First-principles data

r²SCAN+SOC gives a Pt$_2$Nb(100) slab (Immm) (5.6 Å thick) a surface formation energy of 2.36 J/m2.
HSE06 predicts that a CoRuZrSc(110) slab (P4mm) (6.7 Å thick) (remark: doubtful: it includes the strain energy of another functional's geometry) has a surface formation energy of 2.20 J/m2.
HSE06 gives a Cu$_4$Ni(101) slab (I4/mmm) (9.9 Å thick) (remark: doubtful: it includes the strain energy of another functional's geometry) a surface formation energy of 1.71 J/m2.
vdW-DF3-opt2 predicts that an Y$_2$MgS$_3$(001) slab (I4/mmm) (8.2 Å thick) (remark: doubtful: it includes the strain energy of another functional's geometry) has a surface formation energy of 1.12 J/m2.
r²SCAN-L predicts that a FeNb$_6$As$_2$(10-10) slab (P-62m) (18.3 Å thick) (remark: doubtful: it includes the strain energy of another functional's geometry) has a surface formation energy of 1.62 J/m2.
MACE-MPA-0 (machine-learned potential) predicts that a Pt$_8$Ge(001) slab (I4/mmm) (5.9 Å thick) has a surface formation energy of 1.77 J/m2.
r2SCAN gives a Sc$_6$SiSe$_5$(010) slab (C2/m) (11.5 Å thick) a surface formation energy of 0.89 J/m2.
r2SCAN gives the (100) surface of RuRh4Pt4 (I4/mmm) (4.1 Å film) a surface formation energy of 2.43 J/m2.